Computed values

trigonal AlBN$_{2}$ [P3m1] was studied in LDA, where its calculated band gap equals 4.10 eV. Within PBEsol, tetragonal CaAg$_{2}$SiS$_{4}$ [I$\bar{4}$2m] is found to have a calculated band gap of 1.67 eV. monoclinic K$_{2}$HfCl$_{2}$I$_{4}$ [C2/m] (+1.2% [001] uniaxial strain) was studied in r2SCAN, where its calculated band gap equals 2.53 eV. AlSiTe3 [C2/m] (on the lattice of InSiTe3) was studied in LDA, where its calculated band gap equals 0.83 eV. orthorhombic BaCaZnBi$_{2}$ [Cmc2$_{1}$] was studied in AK13, where its calculated band gap equals 0.74 eV. Within DD-RSH-CAM, trigonal CaMg$_{2}$Sb$_{2}$O$_{8}$ [P$\bar{3}$] is found to have a calculated band gap of 6.51 eV. Within N12-SX, monoclinic BaGeAs$_{2}$O$_{8}$ [C2/m] is found to have a calculated band gap of 5.30 eV. triclinic ordered Zn$_{1.5}$Hg$_{0.5}$WO$_{4}$ [P1] (+1.2% [001] uniaxial strain) was studied in PBEsol, where its calculated band gap equals 1.24 eV. rhombohedral Hg$_{4}$Mg$_{3}$Se$_{2}$Te$_{5}$ [R3m] was studied in r2SCAN+SOC, where its calculated band gap equals 0.00 eV. Within HSE06, Ti2GeSSe5 [P3m1] is found to have a calculated band gap of 0.00 eV. Within GW (G0W0@PBE), monoclinic BSF [P2$_{1}$/m] is found to have a calculated band gap of 5.30 eV. orthorhombic Ga$_{3}$NSb$_{2}$ [F222] was studied in PBEsol, where its calculated band gap equals 0.00 eV.